Computed values

When NbCu7 (Fm-3m) is calculated with PBEsol, the spin polarization near the Fermi level is 26.04 %.

We ran HSE06 on CoPt7 (Fm-3m) (under biaxial strain of -1% in the (001) plane) and found that its spin polarization near the Fermi level is -12.45 % and its max. atomic spin moment ms is 2.514 μB.

When KCeRu2O6 (P4/mmm) is calculated with LAK, the spin polarization near the Fermi level is 35.49 %.

When Pd2Co3Pt2Ni (I-4m2) is calculated with r2SCAN+rVV10, the spin polarization near the Fermi level is -69.63 % and the max. atomic spin moment ms is 2.256 μB.